Computed values

zinc-blende indium(III) antimonide, uniaxial ε_[001] = +1%, ε_⊥ = 0 by PBE -> average nearest-neighbour interatomic distance 2.883 angstrom, shortest In nearest-neighbour distance 2.883 angstrom, distance from In to its farthest first-shell neighbor 2.883 angstrom
Sn in Pm-3m by SevenNet-l3i5 (machine-learned potential) -> bulk modulus B_0 39 GPa; vs measured: Sn (I41/amd): bulk modulus = 58 GPa (polycrystal, 293 K)
CuPt-ordered In₀.₅Ga₀.₅As in R3m, (0001) in-plane biaxial strain of +4.5% by r2SCAN+D3(BJ) -> strain energy 40.41 meV/atom, mean in-plane stress (negative in compression) 5.327 GPa
HfTaCN in R3m by LDA -> cell volume per atom 11.1 Å³ per atom